Relaxed structures from a DFT study of O on N's site next to Sc on Al's site in AlN (P63mc)

They can include metastable forms and reference structures, such as a clean host or a free molecule. Learned potentials proposed many of the starting structures, and made any amorphous part.

A periodic cell (Al149N149OSc, charge +1), relaxed in DD-r2SCAN (23.6% exact exchange):
300
Lattice="15.468 0 0 -7.734 13.3956 0 0 0 14.8518" pbc="T T T"
Al 12.373 1.787 -0.001
Al 3.032 1.87 0.007
Al 6.246 1.87 0.007
Al -1.55 4.462 -0.001
Al 1.535 4.484 0.001
Al 4.639 4.494 0.002
Al 7.743 4.484 0.001
Al 10.828 4.462 -0.001
Al -3.095 7.136 0
Al 0.003 7.133 0.002
Al 9.276 7.133 0.002
Al 3.092 7.151 -0.001
Al 6.186 7.151 -0.001
Al -4.668 9.78 0.004
Al -1.522 9.78 0.004
Al 1.552 9.818 -0.001
Al 4.639 9.825 -0.001
Al 7.726 9.819 -0.001
Al -6.234 12.485 0.007
Al 0.044 12.484 0.007
Al 3.105 12.502 0.003
Al 6.173 12.502 0.003
N 0.007 1.783 1.887
N 3.109 1.781 1.87
N 6.169 1.781 1.87
N 9.271 1.783 1.887
N 12.373 1.785 1.889
N -1.547 4.461 1.889
N 1.549 4.462 1.89
N 4.639 4.467 1.889
N 7.729 4.462 1.89
N 10.825 4.461 1.889
N -3.095 7.142 1.891
N 0 7.14 1.893
N 3.092 7.144 1.89
N 6.186 7.144 1.89
N 9.278 7.14 1.893
N -4.643 9.82 1.894
N -1.547 9.82 1.894
N 1.545 9.823 1.891
N 4.639 9.824 1.89
N 7.733 9.823 1.891
N -6.19 12.5 1.893
N 0 12.5 1.893
N 3.093 12.503 1.893
N 6.185 12.503 1.893
N -3.095 12.509 1.963
Al 1.546 0.887 2.48
Al 4.639 0.899 2.524
Al 7.732 0.887 2.48
Al 10.826 0.892 2.476
Al 13.92 0.892 2.476
Al -0.001 3.571 2.476
Al 3.095 3.58 2.483
Al 6.183 3.58 2.483
Al 9.28 3.571 2.476
Al 12.373 3.571 2.475
Al -1.548 6.248 2.477
Al 10.826 6.248 2.476
Al 1.547 6.252 2.479
Al 4.639 6.257 2.478
Al 7.731 6.252 2.479
Al -3.095 8.925 2.481
Al 0.002 8.925 2.481
Al 3.093 8.931 2.476
Al 6.185 8.931 2.476
Al 9.276 8.925 2.481
Al -4.653 11.598 2.5
Al -1.537 11.598 2.5
Al 1.551 11.606 2.482
Al 4.639 11.609 2.479
Al 7.727 11.606 2.482
N 1.553 0.894 4.369
N 4.639 0.902 4.393
N 7.725 0.894 4.369
N 10.824 0.894 4.365
N 13.922 0.894 4.365
N 0 3.571 4.365
N 3.093 3.568 4.368
N 6.185 3.568 4.368
N 9.278 3.571 4.365
N 12.373 3.571 4.365
N -1.548 6.249 4.366
N 1.547 6.249 4.367
N 4.639 6.25 4.367
N 7.731 6.249 4.367
N 10.826 6.25 4.366
N -3.095 8.931 4.372
N -0.001 8.929 4.37
N 3.092 8.93 4.366
N 6.186 8.931 4.366
N 9.279 8.929 4.37
N -4.646 11.606 4.384
N -1.544 11.606 4.384
N 1.544 11.611 4.371
N 4.639 11.61 4.368
N 7.734 11.611 4.371
Al 12.373 1.786 4.95
Al -0.001 1.787 4.952
Al 3.09 1.789 4.974
Al 6.188 1.789 4.974
Al 9.28 1.786 4.951
Al -1.549 4.464 4.95
Al 1.544 4.466 4.952
Al 4.639 4.467 4.955
Al 7.734 4.466 4.952
Al 10.827 4.464 4.95
Al -3.095 7.141 4.951
Al -0.002 7.142 4.951
Al 3.092 7.145 4.951
Al 6.186 7.145 4.951
Al 9.28 7.142 4.951
Al -4.643 9.819 4.962
Al -1.547 9.819 4.962
Al 1.546 9.822 4.953
Al 4.639 9.824 4.951
Al 7.732 9.822 4.953
Al -6.191 12.502 4.963
Al -3.095 12.499 4.961
Al 0.001 12.502 4.963
Al 3.093 12.503 4.952
Al 6.185 12.504 4.952
N -0.001 1.786 6.842
N 9.279 1.786 6.841
N 12.373 1.786 6.84
N -1.548 4.464 6.84
N 1.545 4.465 6.842
N 4.639 4.466 6.844
N 7.733 4.465 6.842
N 10.826 4.464 6.84
N -3.095 7.143 6.841
N -0.002 7.144 6.841
N 3.092 7.145 6.841
N 6.186 7.145 6.841
N 9.28 7.144 6.841
N 1.546 9.824 6.842
N 4.639 9.824 6.841
N 7.732 9.824 6.842
N 3.092 12.504 6.841
N 6.186 12.504 6.841
N 3.094 1.787 6.862
N 6.185 1.787 6.862
N -4.642 9.825 6.853
N -1.548 9.825 6.853
N -6.187 12.504 6.854
N -3.095 12.505 6.857
N -0.003 12.504 6.854
Al 1.54 0.894 7.431
Al 4.639 0.891 7.444
Al 7.738 0.894 7.431
Al 10.828 0.894 7.424
Al 13.919 0.894 7.425
Al -0.003 3.573 7.425
Al 3.091 3.579 7.429
Al 6.187 3.579 7.429
Al 9.281 3.573 7.425
Al 12.373 3.572 7.424
Al -1.548 6.25 7.424
Al 1.545 6.254 7.423
Al 4.639 6.256 7.424
Al 7.733 6.254 7.423
Al 10.827 6.25 7.424
Al -3.095 8.926 7.427
Al 0.001 8.929 7.425
Al 3.093 8.932 7.425
Al 6.185 8.932 7.425
Al 9.277 8.929 7.425
Al -4.64 11.61 7.438
Al -1.55 11.61 7.438
Al 1.549 11.608 7.425
Al 4.639 11.61 7.424
Al 7.729 11.608 7.425
N 1.542 0.897 9.322
N 7.736 0.897 9.322
N 10.827 0.894 9.316
N 13.919 0.894 9.316
N -0.002 3.573 9.317
N 3.091 3.58 9.32
N 6.186 3.58 9.32
N 9.28 3.573 9.316
N 12.373 3.572 9.316
N -1.548 6.251 9.315
N 1.546 6.254 9.314
N 4.639 6.256 9.315
N 7.732 6.254 9.314
N 10.826 6.251 9.315
N -3.095 8.926 9.315
N 0.001 8.93 9.315
N 3.093 8.932 9.316
N 6.185 8.932 9.315
N 9.277 8.93 9.315
N -4.636 11.614 9.341
N -1.554 11.613 9.341
N 1.548 11.609 9.315
N 4.639 11.61 9.314
N 7.73 11.609 9.315
N 4.639 0.893 9.355
Al -0.008 1.79 9.9
Al 3.078 1.8 9.889
Al 6.2 1.799 9.888
Al 9.286 1.79 9.9
Al 12.373 1.787 9.899
Al -1.55 4.466 9.899
Al 1.539 4.473 9.896
Al 4.639 4.476 9.896
Al 7.739 4.473 9.896
Al 10.828 4.466 9.899
Al -3.095 7.14 9.9
Al -0.002 7.144 9.897
Al 3.091 7.148 9.897
Al 6.187 7.148 9.897
Al 9.28 7.144 9.897
Al -4.643 9.812 9.894
Al -1.547 9.812 9.894
Al 1.547 9.823 9.899
Al 4.639 9.825 9.898
Al 7.731 9.823 9.899
Al -6.199 12.504 9.894
Al -3.095 12.499 9.928
Al 0.009 12.504 9.894
Al 3.095 12.503 9.897
Al 6.183 12.503 9.897
N -0.002 1.788 11.795
N 3.08 1.805 11.793
N 6.197 1.805 11.793
N 9.281 1.788 11.795
N 12.373 1.787 11.791
N -1.549 4.464 11.791
N 1.539 4.472 11.788
N 4.639 4.474 11.789
N 7.739 4.472 11.788
N 10.827 4.464 11.791
N -3.095 7.14 11.792
N -0.003 7.142 11.787
N 3.091 7.147 11.789
N 6.187 7.147 11.789
N 9.281 7.142 11.787
N -4.642 9.81 11.781
N -1.548 9.81 11.781
N 1.545 9.824 11.791
N 4.639 9.826 11.79
N 7.733 9.824 11.791
N -6.202 12.509 11.782
N 0.012 12.508 11.782
N 3.096 12.505 11.788
N 6.182 12.505 11.788
N -3.095 12.522 11.89
Al 4.639 0.954 12.266
Al 1.536 0.892 12.364
Al 7.742 0.892 12.364
Al 10.83 0.893 12.373
Al 13.916 0.893 12.373
Al -0.004 3.576 12.373
Al 3.085 3.601 12.363
Al 6.193 3.601 12.363
Al 9.283 3.576 12.373
Al 12.373 3.572 12.374
Al -1.548 6.249 12.374
Al 10.826 6.249 12.374
Al 1.544 6.258 12.372
Al 4.639 6.264 12.372
Al 7.734 6.258 12.372
Al -3.095 8.923 12.374
Al 0.004 8.922 12.374
Al 3.094 8.933 12.374
Al 6.184 8.933 12.374
Al 9.274 8.922 12.374
Al -4.688 11.581 12.355
Al -1.502 11.58 12.355
Al 1.559 11.608 12.373
Al 4.639 11.61 12.373
Al 7.719 11.608 12.373
O 4.639 1.118 14.184
N -4.761 11.536 14.23
N -1.429 11.536 14.23
N 1.575 0.886 14.264
N 7.703 0.886 14.264
N 10.823 0.892 14.266
N 13.923 0.892 14.267
N 0.004 3.569 14.267
N 3.091 3.603 14.258
N 6.187 3.603 14.258
N 9.274 3.569 14.267
N 12.373 3.57 14.266
N -1.546 6.246 14.267
N 10.825 6.246 14.267
N 1.549 6.253 14.264
N 4.639 6.263 14.263
N 7.729 6.253 14.264
N -3.095 8.928 14.269
N 0.016 8.906 14.265
N 3.096 8.931 14.265
N 6.182 8.931 14.265
N 9.262 8.906 14.265
N 1.574 11.607 14.264
N 4.639 11.61 14.265
N 7.705 11.608 14.264
Sc -3.095 12.514 14.766
Al -0.005 1.786 14.85
Al 9.283 1.786 14.85

A periodic cell (Al149N149OSc, net moment 1 μB), relaxed in DD-r2SCAN (23.6% exact exchange):
300
Lattice="15.468 0 0 -7.734 13.3956 0 0 0 14.8518" pbc="T T T"
Al 3.088 1.778 0.001
Al 6.189 1.781 0.003
Al 9.28 1.785 0.001
Al 4.635 4.426 0.003
Al 7.734 4.464 -0.001
Al 10.825 4.464 -0.001
Al 9.286 7.143 0
Al -4.643 9.824 0.003
Al -1.548 9.825 0.002
Al 1.551 9.824 0.015
Al 7.73 9.828 0.011
Al -6.19 12.501 0.001
Al -3.094 12.501 0.002
Al 0.001 12.499 0.003
Al 3.093 12.506 0
O 2.792 7.184 1.705
N 6.363 7.212 1.821
N -0.001 1.786 1.89
N 3.078 1.757 1.891
N 6.2 1.759 1.892
N 9.282 1.784 1.892
N 12.373 1.787 1.89
N 4.627 4.335 1.856
N -1.549 4.464 1.89
N 1.545 4.464 1.879
N 7.736 4.46 1.892
N 10.829 4.463 1.892
N -3.096 7.147 1.888
N -0.047 7.148 1.878
N 9.321 7.145 1.889
N -4.639 9.825 1.892
N -1.542 9.823 1.892
N 1.582 9.796 1.908
N 7.732 9.84 1.9
N 4.647 9.877 1.851
N -6.189 12.499 1.891
N -3.092 12.496 1.892
N 0.01 12.487 1.893
N 3.091 12.51 1.891
N 6.191 12.516 1.89
Sc 4.632 6.379 2.44
Al 1.539 0.881 2.478
Al 4.64 0.887 2.474
Al 7.742 0.878 2.477
Al 10.826 0.895 2.477
Al 13.92 0.898 2.476
Al 3.091 3.537 2.475
Al 6.187 3.546 2.473
Al -0.006 3.564 2.472
Al 9.281 3.568 2.476
Al 12.372 3.569 2.475
Al -1.572 6.249 2.477
Al 1.435 6.223 2.459
Al 10.84 6.249 2.479
Al 7.788 6.252 2.475
Al -3.094 8.932 2.474
Al 0.007 8.935 2.476
Al 3.174 8.91 2.512
Al 6.163 8.937 2.485
Al 9.275 8.933 2.473
Al -4.642 11.609 2.475
Al -1.544 11.608 2.476
Al 1.559 11.594 2.479
Al 4.642 11.632 2.471
Al 7.732 11.613 2.478
N 1.569 6.267 4.331
N 1.544 0.892 4.369
N 4.64 0.891 4.367
N 7.737 0.889 4.368
N 10.829 0.894 4.368
N 13.922 0.898 4.367
N 0.006 3.579 4.363
N 3.093 3.566 4.37
N 6.191 3.564 4.37
N 9.282 3.572 4.368
N 12.377 3.573 4.366
N 10.835 6.25 4.37
N -1.541 6.252 4.367
N 7.742 6.253 4.371
N -3.093 8.93 4.366
N -0.002 8.932 4.368
N 3.077 8.947 4.404
N 6.192 8.939 4.387
N 9.282 8.931 4.368
N -4.641 11.61 4.367
N -1.547 11.609 4.368
N 1.546 11.613 4.37
N 4.641 11.612 4.366
N 7.734 11.615 4.371
N 4.654 6.238 4.51
Al -1.545 4.465 4.95
Al 1.558 4.469 4.947
Al 0.005 7.151 4.95
Al -4.64 9.824 4.949
Al 0.002 1.789 4.95
Al 3.093 1.781 4.953
Al 6.19 1.781 4.952
Al 9.281 1.786 4.952
Al 12.374 1.787 4.951
Al 4.647 4.445 4.979
Al 7.733 4.465 4.953
Al 10.829 4.464 4.952
Al -3.091 7.146 4.953
Al 9.287 7.146 4.954
Al 3.109 7.163 4.99
Al 6.204 7.154 4.988
Al -1.55 9.824 4.951
Al 1.536 9.834 4.963
Al 4.643 9.827 4.965
Al 7.738 9.829 4.954
Al -6.187 12.503 4.953
Al -3.094 12.502 4.951
Al 0 12.503 4.952
Al 3.094 12.503 4.952
Al 6.188 12.506 4.951
N 0.001 1.789 6.84
N 3.092 1.784 6.845
N 6.189 1.782 6.845
N 9.281 1.786 6.842
N 12.374 1.787 6.841
N -1.546 4.466 6.839
N 1.549 4.473 6.84
N 7.734 4.465 6.847
N 10.829 4.465 6.842
N -3.091 7.145 6.842
N 0.004 7.143 6.84
N 9.285 7.145 6.846
N -4.639 9.824 6.841
N -1.548 9.823 6.842
N 7.738 9.828 6.848
N -6.186 12.504 6.843
N -3.094 12.502 6.842
N -0.001 12.503 6.843
N 3.093 12.504 6.843
N 6.187 12.505 6.842
N 4.641 4.447 6.869
N 3.082 7.151 6.872
N 6.202 7.152 6.874
N 1.54 9.829 6.855
N 4.641 9.826 6.857
Al 1.546 0.892 7.426
Al 4.641 0.892 7.426
Al 7.735 0.892 7.427
Al 10.827 0.894 7.425
Al 13.921 0.895 7.424
Al 0.001 3.574 7.422
Al 3.093 3.567 7.434
Al 6.191 3.566 7.437
Al 9.282 3.571 7.425
Al 12.374 3.572 7.425
Al 4.644 6.248 7.418
Al -1.546 6.251 7.423
Al 1.545 6.253 7.443
Al 7.742 6.25 7.438
Al 10.83 6.251 7.425
Al -3.094 8.932 7.426
Al -0.003 8.932 7.428
Al 3.089 8.938 7.438
Al 6.192 8.937 7.438
Al 9.283 8.932 7.426
Al -4.64 11.609 7.426
Al -1.547 11.61 7.427
Al 1.545 11.614 7.429
Al 4.64 11.614 7.428
Al 7.735 11.612 7.426
N 1.545 0.893 9.316
N 4.64 0.891 9.317
N 7.734 0.892 9.318
N 10.827 0.894 9.316
N 13.92 0.895 9.314
N -0.003 3.571 9.312
N 3.091 3.57 9.325
N 6.188 3.569 9.327
N 9.282 3.571 9.315
N 12.374 3.572 9.315
N 7.737 6.25 9.328
N -1.549 6.251 9.313
N 1.543 6.251 9.332
N 4.639 6.251 9.321
N 10.828 6.25 9.315
N -3.095 8.931 9.317
N -0.004 8.931 9.317
N 3.091 8.932 9.331
N 6.188 8.933 9.329
N 9.283 8.931 9.316
N -4.641 11.609 9.317
N -1.548 11.609 9.318
N 1.545 11.612 9.319
N 4.639 11.615 9.318
N 7.734 11.612 9.316
Al -0.001 1.785 9.898
Al 3.093 1.782 9.901
Al 6.187 1.783 9.903
Al 9.28 1.786 9.901
Al 12.373 1.786 9.899
Al -1.549 4.464 9.897
Al 1.542 4.459 9.899
Al 4.64 4.467 9.903
Al 7.737 4.462 9.902
Al 10.827 4.465 9.899
Al -3.096 7.145 9.898
Al -0.008 7.147 9.899
Al 3.096 7.143 9.906
Al 6.185 7.143 9.903
Al 9.284 7.147 9.9
Al -4.641 9.824 9.902
Al -1.55 9.825 9.903
Al 1.541 9.827 9.899
Al 4.641 9.829 9.899
Al 7.738 9.827 9.9
Al -6.187 12.502 9.901
Al -3.095 12.502 9.902
Al -0.002 12.503 9.903
Al 3.091 12.506 9.9
Al 6.188 12.505 9.898
N -0.002 1.784 11.788
N 3.093 1.781 11.79
N 6.186 1.782 11.793
N 9.279 1.785 11.792
N 12.372 1.786 11.79
N -1.551 4.464 11.788
N 1.539 4.456 11.784
N 4.639 4.469 11.804
N 7.736 4.46 11.788
N 10.826 4.465 11.79
N -3.098 7.146 11.788
N -0.013 7.148 11.787
N 3.091 7.141 11.813
N 6.182 7.141 11.803
N 9.284 7.148 11.788
N -4.641 9.824 11.793
N -1.549 9.824 11.794
N 1.541 9.826 11.789
N 4.639 9.83 11.787
N 7.738 9.827 11.787
N -6.187 12.502 11.791
N -3.095 12.501 11.793
N -0.002 12.502 11.794
N 3.089 12.505 11.79
N 6.189 12.505 11.787
Al 1.524 6.24 12.346
Al 1.545 0.89 12.374
Al 4.639 0.891 12.378
Al 7.733 0.891 12.378
Al 10.825 0.894 12.376
Al 13.919 0.893 12.374
Al -0.008 3.566 12.372
Al 3.088 3.565 12.368
Al 6.191 3.568 12.373
Al 9.281 3.57 12.377
Al 12.37 3.571 12.374
Al -1.557 6.249 12.37
Al 4.643 6.248 12.395
Al 7.742 6.246 12.363
Al 10.826 6.251 12.373
Al -3.096 8.931 12.377
Al -0.003 8.934 12.376
Al 3.091 8.945 12.358
Al 6.189 8.939 12.363
Al 9.279 8.932 12.379
Al -4.642 11.609 12.378
Al -1.549 11.61 12.378
Al 1.545 11.611 12.379
Al 4.64 11.619 12.368
Al 7.734 11.61 12.376
N 1.506 6.233 14.233
N 7.75 6.241 14.243
N 6.188 8.947 14.243
N 1.542 0.89 14.264
N 4.639 0.892 14.269
N 7.736 0.888 14.268
N 10.825 0.894 14.266
N 13.918 0.894 14.264
N -0.011 3.566 14.263
N 3.08 3.563 14.252
N 6.193 3.567 14.258
N 9.281 3.569 14.267
N 12.37 3.57 14.265
N -1.561 6.247 14.259
N 10.828 6.248 14.262
N 4.625 6.262 14.334
N -3.094 8.93 14.268
N 0.003 8.931 14.27
N 3.092 8.94 14.251
N 9.277 8.931 14.27
N -4.642 11.609 14.268
N -1.547 11.609 14.269
N 1.548 11.605 14.271
N 4.639 11.624 14.252
N 7.732 11.612 14.266
Al 3.027 7.154 14.725
Al -0.004 1.781 14.849
Al -1.555 4.462 14.848
Al 1.537 4.451 14.833
Al -3.102 7.144 14.85
Al -0.027 7.144 14.837
Al 6.234 7.168 14.823
Al 4.646 9.841 14.831
Al 6.186 12.505 14.85
Al 12.372 1.785 14.85

A periodic cell (Al149N149OSc, charge -1), relaxed in DD-r2SCAN (23.6% exact exchange):
300
Lattice="15.468 0 0 -7.734 13.3956 0 0 0 14.8518" pbc="T T T"
Al 0.005 1.79 0
Al 9.284 1.782 0
Al 12.377 1.784 0.003
Al -1.536 4.468 0.003
Al 1.57 4.498 0.005
Al 10.833 4.465 0
Al -3.084 7.143 -0.001
Al -4.638 9.823 0.001
Al -1.538 9.818 0.003
Al 4.623 9.787 0.005
Al -6.187 12.502 0.001
Al -3.092 12.5 0.001
Al 0.006 12.494 -0.001
Al 3.097 12.491 0.003
Al 6.186 12.496 0
N 4.634 4.322 1.822
N 6.308 7.221 1.822
N -0.001 1.784 1.892
N 3.078 1.76 1.887
N 6.198 1.762 1.887
N 9.282 1.784 1.891
N 12.374 1.786 1.894
N -1.546 4.466 1.898
N 1.549 4.482 1.915
N 7.734 4.465 1.88
N 10.83 4.464 1.891
N -3.093 7.147 1.89
N -0.009 7.144 1.895
N 9.307 7.146 1.887
N -4.636 9.826 1.891
N -1.542 9.821 1.897
N 1.543 9.831 1.895
N 4.626 9.813 1.915
N 7.748 9.849 1.887
N -6.186 12.502 1.892
N -3.093 12.497 1.891
N -0.002 12.5 1.89
N 3.093 12.501 1.898
N 6.188 12.504 1.892
Sc 4.52 6.321 2.278
Al 1.54 0.885 2.479
Al 4.64 0.89 2.469
Al 7.737 0.887 2.476
Al 10.828 0.893 2.479
Al 13.92 0.894 2.477
Al 3.086 3.54 2.476
Al -0.003 3.566 2.486
Al 6.188 3.553 2.465
Al 9.278 3.574 2.471
Al 12.374 3.572 2.479
Al -1.559 6.253 2.482
Al 7.751 6.26 2.465
Al 10.834 6.251 2.476
Al -3.092 8.931 2.476
Al 0.004 8.928 2.491
Al 9.283 8.932 2.469
Al 6.211 8.952 2.476
Al -4.641 11.609 2.475
Al -1.547 11.608 2.476
Al 1.539 11.619 2.482
Al 4.645 11.615 2.486
Al 7.738 11.619 2.479
Al 1.445 6.231 2.609
Al 3.06 9.028 2.609
O 2.821 7.301 2.899
N 1.541 0.888 4.371
N 4.637 0.891 4.363
N 7.728 0.901 4.367
N 10.823 0.9 4.369
N 13.916 0.896 4.367
N -0.022 3.545 4.375
N 3.08 3.563 4.372
N 6.18 3.569 4.359
N 9.274 3.576 4.363
N 12.366 3.572 4.369
N -1.584 6.252 4.372
N 7.733 6.258 4.359
N 10.817 6.252 4.367
N -3.099 8.932 4.368
N -0.002 8.931 4.386
N 6.188 8.946 4.371
N 9.281 8.934 4.363
N -4.642 11.61 4.367
N -1.551 11.613 4.368
N 1.527 11.641 4.372
N 4.652 11.642 4.375
N 7.735 11.616 4.371
N 1.406 6.169 4.506
N 4.644 6.249 4.463
N 3.094 9.093 4.506
Al 3.035 7.178 4.823
Al 6.18 1.792 4.946
Al 9.275 1.792 4.949
Al 7.722 4.472 4.938
Al 10.82 4.467 4.949
Al 9.272 7.147 4.946
Al -0.009 1.775 4.958
Al 3.091 1.782 4.952
Al 12.371 1.788 4.953
Al 1.519 4.421 5
Al -1.554 4.465 4.955
Al 4.631 4.478 4.954
Al -3.114 7.147 4.957
Al -0.055 7.143 5.007
Al 6.171 7.145 4.954
Al -4.644 9.825 4.95
Al -1.553 9.827 4.956
Al 7.736 9.827 4.952
Al 1.52 9.872 5.007
Al 4.664 9.869 5
Al -6.187 12.502 4.956
Al -3.097 12.504 4.95
Al -0.012 12.519 4.957
Al 3.09 12.509 4.955
Al 6.192 12.515 4.958
N -0.006 1.78 6.849
N 3.09 1.775 6.842
N 6.184 1.785 6.838
N 9.278 1.789 6.841
N 12.372 1.787 6.846
N 4.633 4.448 6.85
N -1.554 4.465 6.847
N 7.731 4.467 6.832
N 10.823 4.466 6.841
N -3.107 7.147 6.847
N 9.28 7.148 6.838
N 3.065 7.161 6.807
N 6.198 7.159 6.85
N -4.643 9.826 6.842
N -1.561 9.831 6.846
N 7.741 9.832 6.842
N -6.187 12.502 6.846
N -3.097 12.503 6.842
N -0.009 12.512 6.847
N 3.09 12.509 6.847
N 6.189 12.51 6.849
N 1.537 4.436 6.88
N -0.038 7.159 6.883
N 1.515 9.849 6.883
N 4.661 9.846 6.88
Al 1.543 0.892 7.43
Al 4.639 0.892 7.424
Al 7.729 0.899 7.427
Al 10.824 0.897 7.429
Al 13.918 0.895 7.436
Al -0.012 3.564 7.44
Al 3.092 3.561 7.431
Al 6.183 3.574 7.417
Al 9.275 3.575 7.421
Al 12.369 3.573 7.429
Al -1.566 6.249 7.443
Al 1.54 6.256 7.39
Al 4.617 6.264 7.36
Al 7.73 6.254 7.417
Al 10.819 6.252 7.427
Al -3.1 8.932 7.43
Al -0.018 8.941 7.447
Al 3.086 8.934 7.39
Al 6.196 8.937 7.431
Al 9.28 8.932 7.424
Al -4.642 11.61 7.428
Al -1.552 11.614 7.43
Al 1.539 11.627 7.443
Al 4.641 11.624 7.44
Al 7.733 11.613 7.43
N 1.543 0.891 9.32
N 4.64 0.89 9.314
N 7.734 0.894 9.317
N 10.827 0.896 9.321
N 13.919 0.894 9.326
N -0.013 3.566 9.324
N 3.091 3.56 9.313
N 6.194 3.566 9.305
N 9.283 3.571 9.312
N 12.371 3.571 9.321
N -1.559 6.245 9.327
N 1.54 6.25 9.296
N 7.742 6.248 9.305
N 4.641 6.251 9.278
N 10.827 6.25 9.317
N -3.096 8.931 9.322
N -0.011 8.937 9.327
N 3.091 8.937 9.296
N 6.196 8.938 9.313
N 9.283 8.932 9.314
N -4.641 11.609 9.319
N -1.549 11.611 9.322
N 1.546 11.623 9.327
N 4.639 11.623 9.324
N 7.733 11.613 9.32
Al -0.002 1.786 9.91
Al 3.093 1.782 9.9
Al 6.187 1.785 9.896
Al 9.28 1.787 9.902
Al 12.372 1.787 9.908
Al -1.551 4.463 9.912
Al 1.544 4.465 9.878
Al 4.64 4.464 9.865
Al 7.735 4.464 9.89
Al 10.826 4.465 9.902
Al -3.097 7.144 9.908
Al -0.002 7.144 9.886
Al 3.094 7.144 9.86
Al 6.188 7.144 9.865
Al 9.281 7.145 9.896
Al -4.641 9.824 9.904
Al -1.551 9.825 9.911
Al 1.546 9.826 9.886
Al 4.639 9.826 9.878
Al 7.737 9.825 9.9
Al -6.188 12.503 9.904
Al -3.094 12.503 9.904
Al -0.002 12.505 9.908
Al 3.093 12.507 9.912
Al 6.186 12.504 9.91
N 4.644 4.444 11.749
N 6.208 7.151 11.749
N 0 1.786 11.8
N 3.094 1.776 11.787
N 6.191 1.776 11.784
N 9.284 1.783 11.793
N 12.375 1.786 11.798
N -1.545 4.464 11.801
N 1.546 4.458 11.764
N 7.741 4.461 11.777
N 10.831 4.464 11.793
N -3.09 7.145 11.797
N -0.003 7.148 11.772
N 3.106 7.137 11.752
N 9.291 7.146 11.784
N -4.638 9.824 11.795
N -1.548 9.824 11.799
N 1.542 9.824 11.772
N 4.646 9.827 11.764
N 7.743 9.828 11.787
N -6.186 12.501 11.793
N -3.093 12.5 11.795
N 0.001 12.499 11.797
N 3.096 12.501 11.801
N 6.187 12.502 11.8
Al 3.091 3.571 12.35
Al 1.551 6.25 12.336
Al 4.667 6.236 12.311
Al 3.097 8.927 12.336
Al 6.187 8.933 12.35
Al 1.548 0.891 12.378
Al 4.642 0.892 12.375
Al 7.736 0.889 12.377
Al 10.829 0.89 12.383
Al 13.922 0.892 12.383
Al 0.01 3.577 12.383
Al 6.192 3.566 12.355
Al 9.283 3.571 12.375
Al 12.378 3.572 12.383
Al 7.741 6.25 12.355
Al -1.537 6.253 12.378
Al 10.832 6.251 12.377
Al -3.092 8.93 12.381
Al 0.006 8.927 12.37
Al 9.282 8.929 12.375
Al -4.64 11.609 12.378
Al -1.546 11.608 12.381
Al 1.55 11.6 12.378
Al 4.641 11.598 12.383
Al 7.736 11.609 12.378
N 6.21 3.546 14.239
N 3.084 3.561 14.237
N 1.538 6.247 14.2
N 4.738 6.195 14.163
N 7.768 6.244 14.239
N 3.093 8.94 14.2
N 6.191 8.944 14.237
N 1.546 0.888 14.266
N 4.642 0.889 14.267
N 7.742 0.883 14.266
N 10.832 0.887 14.273
N 13.923 0.892 14.273
N 0.014 3.577 14.278
N 9.29 3.567 14.265
N 12.381 3.571 14.273
N 10.84 6.249 14.265
N -1.538 6.253 14.27
N -3.09 8.931 14.271
N 0.005 8.927 14.266
N 9.285 8.931 14.267
N -4.639 11.609 14.269
N -1.546 11.606 14.271
N 1.549 11.6 14.27
N 4.642 11.594 14.278
N 7.737 11.612 14.266
Al 3.092 1.786 14.846
Al 6.195 1.776 14.849
Al 4.65 4.43 14.798
Al 7.736 4.464 14.837
Al 0.028 7.137 14.845
Al 3.159 7.107 14.794
Al 9.293 7.142 14.849
Al 6.222 7.154 14.798
Al 1.567 9.802 14.845
Al 7.733 9.825 14.846
